Simulation summary

Si(111), with one H on each top Si atom, etch step (*Si)3Si• + PF5(g) → (*Si)3SiF + PF4(g) (the dangling bond taking F from PF5), 1.15 nm² cell; r²SCAN+rVV10; Si-F distance at the transition state (a bond that the reaction forms) 2.16 Å; scissile F–P bond length in the transition structure 1.73 angstrom; TS imaginary frequency (lower bound) 414 cm^-1
α-cristobalite SiO₂(101) slab terminated by 4.9 single Si–OH groups per nm² of surface, etch step (*O)3SiF + PF3(g) → (*O)2SiF2 + *OPF2 (PF3 breaking the Si-O back bond), 1.63 nm² slab model; r²SCAN+rVV10; Si-F distance at the transition state (a bond that the reaction forms) 2.08 Å; O-P distance at the transition state (a bond that the reaction forms) 2.08 Å; scissile F–P bond length in the transition structure 1.83 angstrom; scissile Si–O bond length in the transition structure 1.71 angstrom
β-Si₃N₄ (0001) slab with 6.0 surface NH₂ and 6.0 surface NH per square nanometer, etch step (*N)2SiF2 + CH2F2(g) → (*N)SiF3 + *N(CH2F) (CH2F2 breaking the Si-N back bond; once the site has reacted with 1 HF; the site also has a dative bond to *NH2), A = 1.50 nm² per surface cell; r²SCAN+rVV10; Si-F separation at the saddle point (bond formed in the reaction) 1.80 angstrom; N-C separation at the saddle point (bond formed in the reaction) 2.44 angstrom; F-C separation at the saddle point (bond broken in the reaction) 2.15 angstrom; Si-N separation at the saddle point (bond broken in the reaction) 1.93 angstrom; lower bound on the magnitude of the transition-state imaginary frequency 252 cm^-1
(100)-oriented Si₀.₅Ge₀.₅ with a 2×1 surface whose dimer atoms each carry one H, etch step (*Ge)2(*GeH)SiF + HF(g) → (*Ge)(*GeH)SiF2 + *GeH (HF breaking the Si-Ge back bond), fourfold-coordinated Si, initially 1.61 Å from F and 2.38/2.39/2.45 Å from its Ge neighbors, 2.39 Å bond dissociates, 1.22 nm² simulation cell; r²SCAN+rVV10 (remark: one random arrangement of the alloy); Si-F distance at the transition state (a bond that the reaction forms) 1.94 Å; Ge-H distance at the transition state (a bond that the reaction forms) 1.94 Å; scissile F–H bond length in the transition structure 1.06 angstrom; scissile Si–Ge bond length in the transition structure 2.82 angstrom; TS imaginary frequency (lower bound) 393 cm^-1
amorphous Si₂N₂O with NH₂, OH and NH surface densities of 1.7, 3.4 and 3.4 nm⁻², respectively, etch step (*NH)2(*O)Si(OH) + HF(g) + NH3(g) → (*NH)(*O)SiF(OH) + *NH2 + NH3(g) (HF breaking the Si-N back bond, with NH3 as the proton's relay), Si site, starting coordination 2 O (1.62, 1.66 Å) + 2 N (1.70, 1.73 Å), rupture of the 1.73 Å bond, lateral cell area 1.18 nm²; r²SCAN+rVV10 (remark: one patch of a glass that a learned potential made; one site of one small amorphous model; the surface is metastable, as it has a lower form); Si-F distance at the transition state (a bond that the reaction forms) 1.94 Å; N-H distance at the transition state (a bond that the reaction forms, shorter of two) 1.05 Å; N-H distance at the transition state (a bond that the reaction forms, longer of two) 2.14 Å; scissile F–H bond length in the transition structure 1.58 angstrom; scissile N–H bond length in the transition structure 1.03 angstrom; scissile Si–N bond length in the transition structure 1.77 angstrom
amorphous Al2O3 with 7.2 F per nm², reaction SiMe3(NMe2) → SiMe3* + NMe2* (SiMe3(NMe2) = (dimethylamino)trimethylsilane), 1.11 nm² cell; r²SCAN+rVV10 (remark: one patch of a glass that a learned potential made; the slab has a lower form); d_TS(Si–F) of the bond formed in the reaction 1.90 angstrom; d_TS(N–Al) of the bond formed in the reaction 1.92 angstrom; d_TS(Si–N) of the bond cleaved in the reaction 2.09 angstrom; lower limit of the transition-state imaginary frequency 61 cm^-1